Calculated properties

compound & system & functional & remark & result \\
\hline
bare Cu(111) & reaction Ru(EtCp)(NC4H4) → Ru(EtCp)* + NC4H4* (Ru(EtCp)(NC4H4) = (ethylcyclopentadienyl)(pyrrolyl)ruthenium) at a full inhibitor layer of aniline (bound by aniline → C6H6N* + ½ H2; 5.4 per nm²), less one molecule per cell,, 1.48 nm² cell, gas at 10 Pa & transition-state theory on optB88-vdW//r²SCAN+rVV10 & not checked against measurements; a higher saddle may lie on the way; a surface atom is drawn up, over an unknown barrier; from a constrained structure, not a true saddle; with estimated vibrations & log10(k/s⁻¹) from the adsorbed state at 250 °C -12.6 \\
amorphous WO$_{3}$, OH coverage 4.1 nm⁻² (native WOx model) & reaction O-H* + Hf(NMe2)4 → O-Hf(NMe2)3* + HNMe2 (Hf(NMe2)4 = tetrakis(dimethylamido)hafnium) at a full inhibitor layer of butylphosphonic acid (bound by BuPO3H2 + OH* → PC4H10O3* + H2O; 1.4 per nm²), supercell area of 1.46 nm² & rev-vdW-DF2//r²SCAN+rVV10 & not checked against measurements; may be too low, as electrons probably enter the slab's coarsely sampled conduction band; one patch of a glass that a learned potential made & reaction energy with the products still adsorbed, referenced to the separated reactants -1.97 eV; reaction energy including product desorption, relative to the separated reactants -1.48 eV \\
clean (110) facet of W & reaction MoCl5 → MoCl5* (between the inhibitors) at a full inhibitor layer of FC6H4NH2 (bound by FC6H4NH2 → C6H5NF* + ½ H2; 2.7 per nm²), 1.48 nm² slab cell, gas phase at 10 Pa & transition-state theory on rev-vdW-DF2//r²SCAN+rVV10 & not checked against measurements; each molecule is taken to wait as the bound ion; from a constrained structure, not a true saddle; its electronic state is in doubt; the adsorbed precursor is ionized, so this holds only at about one per cell; the inhibitors move aside, over an unknown barrier; the top may be a constrained point on the way into the layer; with estimated vibrations & log10 of the net turnover frequency in s⁻¹ at 250 °C, neglecting competing reactions -5.9; log10 of the net turnover frequency in s⁻¹ at 400 °C, neglecting competing reactions -4.8; log10 of the net turnover frequency in s⁻¹ at 550 °C, neglecting competing reactions -4.1 \\
clean (111) facet of Pt & H2O adsorbed on a full inhibitor layer of 3-hexyne (bound by hexyne → C6H9* + ½ H2; 3.0 per nm²), 1.67 nm² slab cell, gas phase at 10 Pa & transition-state theory on rev-vdW-DF2//r²SCAN+rVV10 & r2SCAN+rVV10 missed its lab check on layers' densities and losses & log10(θ) at adsorption-desorption equilibrium for the intact molecule, 250 °C, reactions ignored -7.8 \\
bare cubic TaN(100), distorted & reaction HfCl4 → HfCl3* + Cl* at a full inhibitor layer of pyridine (bound by pyridine → C5H4N* + ½ H2; 5.2 per nm²), 1.54 nm² cell, gas at 10 Pa & transition-state theory on r²SCAN+rVV10 & not checked against measurements; from a constrained structure, not a true saddle; its electronic state is in doubt; the ideal slab's distortion is peculiar to this cell; the reference layer relaxed to a lower form; the top may be a constrained point on the way into the layer; with estimated vibrations & k$_{B}$ T² d ln k/dT for the reaction from the adsorbed state at 250 °C 2.28 eV; log10 of the pre-exponential factor for the reaction from the adsorbed state in s⁻¹ at 250 °C 11.6; log10(k/s⁻¹) from the adsorbed state at 250 °C -10.4; log10 of the site-normalized forward reaction rate in s⁻¹ at 250 °C, treating the reaction as irreversible -20.3 \\
wurtzite CoO(0001) with 5.7 bridging OH per nm² (a model of cobalt's native oxide) & reaction [C6H6N]* + Ru(tmm)(CO)3 → [C6H6N]Ru(tmm)(CO)2* + CO (Ru(tmm)(CO)3 = tricarbonyl(trimethylenemethane)ruthenium) at a full inhibitor layer of aniline (bound by aniline + OH* → C6H6N* + H2O; 3.6 per nm²), 1.40 nm² cell, gas at 10 Pa & transition-state theory on rev-vdW-DF2//r²SCAN+rVV10 & not checked against measurements; from a constrained structure, not a true saddle; this method nearly closes the oxide's gap; with estimated vibrations & log10(k/s⁻¹) from the adsorbed state at 250 °C -28.3 \\
pristine TiN(100) & reaction [C3H4F3S]* + Ru(EtCp)2 → EtCp* + [C3H4F3S]Ru(EtCp) (Ru(EtCp)2 = bis(ethylcyclopentadienyl)ruthenium) at a full inhibitor layer of CF3C2H4SH (bound by CF3C2H4SH → C3H4SF3* + ½ H2; 5.6 per nm²), less one molecule per cell,, 1.78 nm² slab cell, gas phase at 10 Pa & transition-state theory on r²SCAN+rVV10 & not checked against measurements; from a constrained structure, not a true saddle; with estimated vibrations & k$_{B}$ T² d ln k/dT for the reaction from the adsorbed state at 250 °C 5.88 eV; log10 of the pre-exponential factor for the reaction from the adsorbed state in s⁻¹ at 250 °C 13.5; log10(k/s⁻¹) from the adsorbed state at 250 °C -43.1; log10 of the reactive sticking coefficient at 250 °C -55.6 \\
amorphous SiO$_{2}$ with 4.1 OH/nm² & reaction O-H* + Ru(tmm)(CO)3 → O-Ru(CO)3(tmm·H)* (Ru(tmm)(CO)3 = tricarbonyl(trimethylenemethane)ruthenium) at a full inhibitor layer of (dimethylamino)dimethyl(octyl)silane (bound by SiMe2(nOct)(NMe2) + H* → SiC10H23* + C2H7N; 2.8 per nm²), 1.45 nm² slab cell, gas phase at 10 Pa & transition-state theory on optB88-vdW//r²SCAN+rVV10 & not checked against measurements; from a constrained structure, not a true saddle; one patch of a glass that a learned potential made; the slab has a lower form; with estimated vibrations & k$_{B}$ T² d ln k/dT for the reaction from the adsorbed state at 250 °C 4.23 eV; log10(k/s⁻¹) from the adsorbed state at 250 °C -28.9; log10 of the reactive sticking coefficient at 250 °C -37.4 \\
non-crystalline Si$_{3}$N$_{4}$ with 4.3 surface NH$_{2}$ and 4.3 surface NH per square nanometer & reaction [C9H21NO3Si]H* + HfCl4 → [C9H21NO3Si]HfCl3* + HCl at a full inhibitor layer of (3-aminopropyl)triethoxysilane (bound by APTES → SiC9H22NO3* + H*; 1.7 per nm²), supercell area of 1.16 nm² & rev-vdW-DF2//r²SCAN+rVV10 & not checked against measurements; its edge-sharing tetrahedra may be unusually reactive; one patch of a glass that a learned potential made; the reference layer relaxed to a lower form; the slab has a lower form & reaction energy including product desorption, relative to the separated reactants 0.16 eV \\
aminated monoclinic HfO2(001), with 3.8 bridging NH2 and 3.8 bridging OH per nm² & MoCl5 adsorbed, 1.06 nm² cell & optB88-vdW//r²SCAN+rVV10 & not checked against measurements; the adsorbed molecule has a nearly broken bond; the slab has a lower form & energy of molecular adsorption, with negative values meaning bound -1.75 eV \\
amorphous MoO3 with 4.1 OH per nm² (a model of molybdenum's native oxide), carrying the product of MoOCl4 → MoOCl3* + Cl* & reaction MoOCl3* + H2 → MoHOCl2* + HCl, supercell area of 1.46 nm² & HSE06-D3(BJ)//r²SCAN+rVV10 & not checked against measurements; a higher saddle may lie on the way; a lower path may exist; one patch of a glass that a learned potential made; the precursor's own reaction is doubtful & activation energy from the adsorbed state 1.34 eV; transition-state energy referenced to the reactants at infinite separation 1.30 eV \\
amorphous Ta2O5 with 4.7 OH per nm², carrying the product of Ru(PhEt)(Et-chd) → RuC8H12* + C8H10* (and then C8H10 leaves to the gas) & reaction Ru(Et-chd)* + H2 → Ru(H2)* + Et-chd (with the co-reactant's H-H bond parted), supercell area of 1.27 nm² & rev-vdW-DF2//r²SCAN+rVV10 & not checked against measurements; one patch of a glass that a learned potential made; the precursor's own reaction is doubtful; the slab has a lower form & reaction energy including product desorption, relative to the separated reactants 0.94 eV \\
clean (0001) facet of Ru & bis(ethylcyclopentadienyl)ruthenium adsorbed on a full inhibitor layer of acetone (bound by acetone → C3H5O* + ½ H2; 4.4 per nm²), supercell area of 1.57 nm² & transition-state theory on optB88-vdW//r²SCAN+rVV10 & not checked against measurements; with estimated vibrations & Arrhenius activation energy of molecular desorption at 250 °C 0.82 eV; base-10 logarithm of the rate constant for desorption of the intact molecule in s⁻¹ at 150 °C 8.4; base-10 logarithm of the rate constant for desorption of the intact molecule in s⁻¹ at 250 °C 10.3; base-10 logarithm of the rate constant for desorption of the intact molecule in s⁻¹ at 350 °C 11.6 \\
clean amorphous Al$_{2}$O$_{3}$ & tetrakis(tert-butoxo)hafnium adsorbed, 1.11 nm² slab cell, gas phase at 10 Pa & transition-state theory on HSE06-D3(BJ)//r²SCAN+rVV10 & not checked against measurements; crowded by its periodic images; one patch of a glass that a learned potential made & log10(θ) at adsorption-desorption equilibrium for the intact molecule, 250 °C, reactions ignored 0.0 \\
(0001) face of 4H-SiC with a single OH on every outermost silicon & reaction O-H* + HfCp(NMe2)3 → O-Hf(NMe2)3* + CpH (HfCp(NMe2)3 = (cyclopentadienyl)tris(dimethylamido)hafnium), supercell area of 0.98 nm² & r²SCAN+rVV10 & not checked against measurements; on the hexagonally stacked one of this polytype's two terraces; other bonds change too; the gaseous product is hardly bound there & reaction energy with the products still adsorbed, referenced to the separated reactants -0.54 eV \\
Cu2O(100) with 5.6 bridging OH per nm² (a model of copper's native oxide), carrying the product of O-H* + Ru(dmpd)2 → O-Ru(dmpd)* + Hdmpd & reaction Ru(dmpd)* + H2 → RuH(dmpd)* + H* (with that H on an atom that held the fragment), supercell area of 1.43 nm² & HSE06-D3(BJ)//r²SCAN+rVV10 & not checked against measurements; a higher saddle may lie on the way; an unconfirmed saddle; the precursor's own reaction is doubtful; the reference surface relaxed to a lower form & transition-state energy referenced to the reactants at infinite separation 0.70 eV \\
bare Cu(111) against amorphous HfO$_{2}$ having 6.7 F·nm⁻² & initial uptake of (cyclopentadienyl)tris(dimethylamido)hafnium with no inhibitor, precursor partial pressure 10 Pa & transition-state theory on rev-vdW-DF2//r²SCAN+rVV10 (no better than guessing on published processes) & this method missed its lab check on sticking probabilities; first steps on ideal surfaces, not a film's selectivity; one patch of a glass that a learned potential made; the limits are for a further step that takes 1 s or no time; the slab has a lower form; this approach missed its lab check on selectivity; uptake on Cu(111) may be too high; uptake on fluorinated HfO2 may be too high & lower bound of the common logarithm of the ratio of the uptake rate on Cu(111) to that on fluorinated HfO$_{2}$ at 250 °C -2.5; lower bound of the common logarithm of the ratio of the uptake rate on Cu(111) to that on fluorinated HfO$_{2}$ at 350 °C -3.1; upper limit of log10 of the uptake rate on Cu(111) over that on fluorinated HfO$_{2}$ at 250 °C 0.8; upper limit of log10 of the uptake rate on Cu(111) over that on fluorinated HfO$_{2}$ at 350 °C 2.9 \\
clean (110) facet of Mo & reaction Ta(NtBu)(NMe2)3 → Ta(NtBu)(NMe2)2* + NMe2* (Ta(NtBu)(NMe2)3 = (tert-butylimido)tris(dimethylamido)tantalum) at a full inhibitor layer of aniline (bound by aniline → C6H6N* + ½ H2; 2.6 per nm²), 1.54 nm² slab cell, gas phase at 10 Pa & transition-state theory on r²SCAN+rVV10 & not checked against measurements; from a constrained structure, not a true saddle; with estimated vibrations & log10 of the pre-exponential factor for the reaction from the adsorbed state in s⁻¹ at 250 °C 9.7; log10(k/s⁻¹) from the adsorbed state at 250 °C -25.1 \\
bare W-terminated WC(0001) & reaction Ru(tmm)(CO)3 → C7H5O3Ru* + H* (by C-H scission; Ru(tmm)(CO)3 = tricarbonyl(trimethylenemethane)ruthenium) at a full inhibitor layer of aniline (bound by aniline → C6H6N* + ½ H2; 3.4 per nm²), less one molecule per cell,, supercell area of 0.88 nm² & r²SCAN+rVV10 & the layer has a lower form & reacting C–H bond distance at the saddle point 1.60 angstrom; reacting H–W bond distance at the saddle point 1.78 angstrom; reacting C–W bond distance at the saddle point 2.50 angstrom \\
hydroxylated hexagonal La$_{2}$O$_{3}$(0001) slab with a surface OH concentration of 10.0 nm⁻² & reaction Ru(tmm)(CO)3 → Ru(tmm)(CO)2* + CO (Ru(tmm)(CO)3 = tricarbonyl(trimethylenemethane)ruthenium) at a full inhibitor layer of butanethiol (bound by BuSH + OH* → C4H9S* + H2O; 5.8 per nm²), supercell area of 1.20 nm² & r²SCAN+rVV10 & not checked against measurements; from a constrained structure, not a true saddle; the slab has a lower form; the surface has many forms, and lower ones may exist & transition-state energy referenced to the reactants at infinite separation 7.72 eV; activation energy from the adsorbed state 8.09 eV; TS energy on the inhibited surface relative to that on the uninhibited surface, each at its best site 6.92 eV \\
clean (0001) facet of Co & dicarbonyl(cyclopentadienyl)cobalt adsorbed on a full inhibitor layer of (dimethylamino)trimethylsilane (bound by SiMe3(NMe2) → SiC5H14N* + ½ H2; 2.0 per nm²), supercell area of 1.47 nm² & optB88-vdW//r²SCAN+rVV10 & not checked against measurements & energy of molecular adsorption, with negative values meaning bound -1.62 eV \\
Si(100)-2×1 fully covered by H–Si–Si–OH dimers with the same orientation along the row & reaction O-H* + Hf(NMe2)4 → O-Hf(NMe2)3* + HNMe2 (Hf(NMe2)4 = tetrakis(dimethylamido)hafnium) at a full inhibitor layer of (dimethylamino)trimethylsilane (bound by SiMe3(NMe2) + H* → SiC3H9* + C2H7N; 3.4 per nm²), less one molecule per cell,, supercell area of 1.18 nm² & ωB97M-V//r²SCAN+rVV10 & not checked against measurements & reaction energy with the products still adsorbed, referenced to the separated reactants -1.88 eV; reaction energy including product desorption, relative to the separated reactants -1.70 eV \\
bare Rh(111) & HfCl4 adsorbed on a full inhibitor layer of aniline (bound by aniline → C6H6N* + ½ H2; 3.0 per nm²), less one molecule per cell,, 0.99 nm² cell, gas at 10 Pa & transition-state theory on optB88-vdW//r²SCAN+rVV10 & not checked against measurements; its electronic state is in doubt; r2SCAN+rVV10's magnetism here may be an artefact; the inhibitors move aside, over an unknown barrier; with estimated vibrations & log10(θ) at adsorption-desorption equilibrium for the intact molecule, 250 °C, reactions ignored 0.0 \\
bare C54-TiSi2(001) & reaction C2H3O2* + H2O → AcOH + OH* at a full inhibitor layer of acetic acid (bound by AcOH → C2H3O2* + H*; 3.2 per nm²), 1.57 nm² cell, gas at 10 Pa & transition-state theory on r²SCAN+rVV10 & this method missed its lab check on layers' densities and losses; includes a rearrangement of the surface; the loss may only thin the layer; the slab has a lower form & log10 of the net turnover frequency in s⁻¹ at 150 °C, neglecting competing reactions -6.6; log10 of the net turnover frequency in s⁻¹ at 250 °C, neglecting competing reactions -4.3; log10 of the net turnover frequency in s⁻¹ at 350 °C, neglecting competing reactions -2.8; log10 of the net turnover frequency in s⁻¹ at 450 °C, neglecting competing reactions -1.7 \\
amorphous Si$_{2}$N$_{2}$O surface terminated with 1.7 NH$_{2}$, 3.4 OH and 3.4 NH groups per nm² & methoxo(methyl)bis(methylcyclopentadienyl)hafnium adsorbed, supercell area of 1.18 nm² & HSE06-D3(BJ)//r²SCAN+rVV10 & not checked against measurements; one patch of a glass that a learned potential made; the slab has a lower form & energy of molecular adsorption, with negative values meaning bound -1.29 eV \\